Compound  Case  Method  Remark  log10 of an upper bound on the high-pressure rate constant in s⁻¹ at 200 °C  log10 of an upper bound on the high-pressure rate constant in s⁻¹ at 300 °C  log10 of an upper bound on the high-pressure rate constant in s⁻¹ at 400 °C
gas-phase reaction In(vinyl)3 → In(vinyl)2 + vinyl  -  a collision-limit estimate on CCSD(T)//PBE0-D3(BJ)  not checked against measurements  -13.9  -8.0  -3.8
the gas-phase reaction Sc(tBu)3 → Sc(tBu)2 + tBu  -  a collision-limit estimate on ωB97M-V//PBE0-D3(BJ)  not checked against measurements  -7.9  -3.0  0.5
gas-phase reaction [InMe]2 → 2 InMe  -  a collision-limit estimate on PBE0-D3(BJ)  not checked against measurements  11.6  12.4  13.1
gas-phase reaction W(CF3)F5 → WF5 + CF3  -  a collision-limit estimate on PBE0-D3(BJ)  not checked against measurements  2.5  5.6  7.7
the gas-phase reaction RuCl3 → RuCl2 + Cl  -  a collision-limit estimate on ωB97M(2)//PBE0-D3(BJ)  not checked against measurements; spin-orbit coupling is treated only roughly  -11.2  -6.6  -3.3
gas-phase reaction AlMe3(NHMe2) → AlMe3 + HNMe2  -  a collision-limit estimate on r²SCAN-D4//PBE0-D3(BJ)  not checked against measurements  5.9  8.0  9.5
gas-phase reaction TaCl4(NSi2H6) → TaCl4 + NSi2H6  NSi2H6: disilylamido  a collision-limit estimate on CCSD(T)//PBE0-D3(BJ)  not checked against measurements  -21.8  -14.5  -9.4
gas-phase reaction SnMe3 → SnMe2 + Me  -  a collision-limit estimate on ωB97M-V//PBE0-D3(BJ)  not checked against measurements  -0.8  2.4  4.7
gas-phase reaction TaCl4(NHtBu) → TaCl4 + NHtBu  -  a collision-limit estimate on ωB97M(2)//PBE0-D3(BJ)  not checked against measurements  -17.7  -11.1  -6.6
gas-phase reaction Zn(Me-amd)2 → Zn(Me-amd) + Me-amd  Me-amd: N,N'-dimethylacetamidinato  a collision-limit estimate on ωB97M(2)//PBE0-D3(BJ)  not checked against measurements  -20.4  -13.3  -8.3
gas-phase reaction InEt2 → InEt + Et  -  a collision-limit estimate on PBE0-D3(BJ)  not checked against measurements  8.3  10.2  11.4
gas-phase reaction Ir(hfac)(chd) → Ir(chd) + hfac  chd: 1,3-cyclohexadiene, hfac: hexafluoroacetylacetonato  a collision-limit estimate on ωB97M-V//PBE0-D3(BJ)  not checked against measurements  -37.0  -26.7  -19.5
gas-phase reaction CoCp(C2Me2)(CO) → CoCp(C2Me2) + CO  C2Me2: 2-butyne  a collision-limit estimate on r²SCAN-D4//PBE0-D3(BJ)  not checked against measurements; a ground state's spin is unsure  3.2  5.9  7.8
gas-phase reaction ZrCl3I → ZrCl3 + I  -  a collision-limit estimate on PBE0-D3(BJ)  not checked against measurements  -19.5  -13.2  -8.8
gas-phase reaction TiCl3(NSi2H6) → TiCl3 + NSi2H6  NSi2H6: disilylamido  a collision-limit estimate on CCSD(T)//PBE0-D3(BJ)  not checked against measurements  -22.6  -15.2  -10.1
gas-phase reaction Ta(SiH3)Cl4 → TaCl4 + SiH3  -  a collision-limit estimate on CCSD(T)//PBE0-D3(BJ)  not checked against measurements  -2.8  0.7  3.2
gas-phase reaction GeFCl3 → GeFCl2 + Cl  -  a collision-limit estimate on ωB97M-V//PBE0-D3(BJ)  not checked against measurements  -23.6  -16.5  -11.4
gas-phase reaction NbF4(NEtMe) → NbF4 + NEtMe  -  a collision-limit estimate on r²SCAN-D4//PBE0-D3(BJ)  not checked against measurements  -13.2  -7.5  -3.5
gas-phase reaction SnMe3(NHiPr) → SnMe3 + NHiPr  -  a collision-limit estimate on CCSD(T)//PBE0-D3(BJ)  not checked against measurements  -13.9  -8.0  -3.8
gas-phase reaction ScCp2(NHMe) → ScCp2 + NHMe  -  a collision-limit estimate on r²SCAN-D4//PBE0-D3(BJ)  not checked against measurements  -17.9  -11.3  -6.7
gas-phase reaction Sb(vinyl)Cl2 → SbCl2 + vinyl  -  a collision-limit estimate on ωB97M(2)//PBE0-D3(BJ)  not checked against measurements  -12.2  -6.8  -3.0
the gas-phase reaction TaCl2 → TaCl + Cl  -  a collision-limit estimate on ωB97M(2)//PBE0-D3(BJ)  not checked against measurements; a ground state's spin is unsure; spin-orbit coupling is treated only roughly; the program warned about an electronic state  -42.6  -32.3  -25.1
gas-phase reaction Zr(MeCp)(OMe)3 → Zr(MeCp)(OMe)2 + OMe  -  a collision-limit estimate on ωB97M-V//PBE0-D3(BJ)  not checked against measurements  -29.0  -20.5  -14.6
gas-phase reaction Mo(NMe2)5 → Mo(NMe2)4 + NMe2  -  a collision-limit estimate on ωB97M-V//PBE0-D3(BJ)  not checked against measurements  8.1  10.0  11.4
gas-phase reaction LaCl2(NHMe) → LaCl2 + NHMe  -  a collision-limit estimate on ωB97M-V//PBE0-D3(BJ)  not checked against measurements  -25.2  -17.6  -12.2
the gas-phase reaction InMe2(NSi2H6) → InMe2 + NSi2H6  NSi2H6: disilylamido  a collision-limit estimate on r²SCAN-D4//PBE0-D3(BJ)  not checked against measurements  -16.9  -10.5  -6.0
gas-phase reaction AlEt → Al + Et  -  a collision-limit estimate on PBE0-D3(BJ)  not checked against measurements  -11.9  -6.9  -3.3
gas-phase reaction InMe2(iBu) → InMe2 + iBu  -  a collision-limit estimate on ωB97M(2)//PBE0-D3(BJ)  not checked against measurements  -8.7  -3.7  -0.2
gas-phase reaction LiF → Li + F  -  a collision-limit estimate on ωB97M-V//PBE0-D3(BJ)  not checked against measurements  -47.7  -36.7  -28.9
the gas-phase reaction P(nPr)3 → P(nPr)2 + nPr  -  a collision-limit estimate on CCSD(T)//PBE0-D3(BJ)  not checked against measurements  -12.1  -6.4  -2.3
gas-phase reaction Ti(NMe2)3(NSi2H6) → Ti(NMe2)3 + NSi2H6  NSi2H6: disilylamido  a collision-limit estimate on r²SCAN-D4//PBE0-D3(BJ)  not checked against measurements  -26.1  -18.1  -12.5
gas-phase reaction W(C2Me2)(CO)5 → W(CO)5 + butyne  C2Me2: 2-butyne, butyne: 2-butyne  a collision-limit estimate on ωB97M(2)//PBE0-D3(BJ)  not checked against measurements  2.5  5.2  7.1